formula, space group, system, functional, result
Hg2CdTe2S, Cmc21, -, "derived from HSE06, and from the study of doping limits (r2SCAN+rVV10, against HSE06's band edges)", energy span from the hole-doping limit to the electron-doping limit 1.24 eV
Mg2TeCl2, R-3m, -, HSE06+D3, calculated minimum direct band gap 2.33 eV; calculated Eg^SOC 1.69 eV; theoretical density 3.55 g/cm^3; decomposition energy (negative if stable) 103 meV atom⁻¹
MnFe7(PO4)8, Pm, "neutral Fe monovacancy (V_{Fe}), μ_Fe at the Fe-rich limit", r2SCAN+U, formation enthalpy 8.73 eV
paratellurite (tellurium dioxide), -, Zn at the Te position (Zn_{Te}), "r2SCAN, against HSE06's band edges", acceptor level position above Ev 1.10 eV; distance of the deepest charge transition level from the closer band edge 1.10 eV; defect PL peak position 2.09 eV; classical energy barrier to non-radiative capture at the defect 1.02 eV